Simulation summary

amorphous Bi0.59Nb0.41O1.91 by r²SCAN+rVV10 (remark: a learned potential made the glass; this method failed its lab check; its conductivities tend to be low) -> Allen-Feldman thermal conductivity (600 K) 0.669 W/(m K)
amorphous Ga0.42Si0.3W0.2In0.08O1.95 by r²SCAN+rVV10 (remark: a learned potential made the glass; the cells have voids; this method failed its lab check; its conductivities tend to be low) -> Allen-Feldman thermal conductivity (600 K) 0.630 W/(m K)